First-principles data

## sodium cuprate(III) (space group C2/m, monoclinic)
DFT-PBE results
net moment: 0.00 μB/atom

## Nb3B2 (space group P4/mbm, tetragonal)
DFT-r2SCAN results
density: 7.86 g/cm³
cohesive energy: 7.05 eV/atom
states at Fermi level: 0.27 per eV per atom
experiment: density = 8 g/cm³ (X-ray)

## karrooite (magnesium dititanate)
r²SCANh results
energy of formation: -3.31 eV/atom
experiment: formation enthalpy = -2509.3 kJ/mol (298 K, solution calorimetry)

## zinc disulfate (space group C2, monoclinic)
DFT-r2SCAN results
volume: 14.9 Å³/atom

## PtBi2O2S2 (space group Cmcm, orthorhombic)
r²SCAN+D4 results
energy of formation: -0.84 eV/atom

## murdochite-type MnMg6O8
DFT-r2SCAN results
net moment: 0.00 μB/atom

## RbLi2I3 (space group P-4m2)
r²SCAN+rVV10 results
volume: 35.2 Å³/atom

## AlRe5HfLu2 (space group C2/c, monoclinic)
DFT-r2SCAN results
energy of formation: -0.40 eV/atom

## Sn2CsI5 (space group Cmmm, orthorhombic)
r²SCAN, of the electrons alone, at long wavelengths results
refractive index: 2.902
birefringence: 0.617

## cubic Laves phase Fe2Hf
DFT-PBE results
volume: 14.2 Å³/atom

## Be3BaO4 (space group P6_322, hexagonal)
DFT-r2SCAN results
shear modulus: 81 GPa
Young's modulus: 205 GPa

## BaAuSi (space group P63/mmc)
DFT-r2SCAN results
net moment: 0.00 μB/atom

## WIn2O6 (space group Pbcn, orthorhombic)
DFT-r2SCAN results
net moment: 0.00 μB/atom

## Cr2HgSe3S (space group Imm2, orthorhombic)
r²SCAN fit to orders, Monte Carlo results
Curie temperature by the fit to orders: 180 K

## Pt2FeMn (space group Pmmm, orthorhombic)
DFT-r2SCAN results
net moment: 0.00 μB/atom

## TaRbOF4 (space group C2, monoclinic)
r²SCAN+rVV10 results
shear modulus: 22 GPa
Young's modulus: 54.3 GPa